Computed values

Crystal & Symmetry & Theory & Formation energy [eV/atom] \\
\hline
Hf3Nb2Si3 & P63/mcm & r²SCAN & -0.82 \\
RbK3S2 & R3m & r²SCAN & -1.24 \\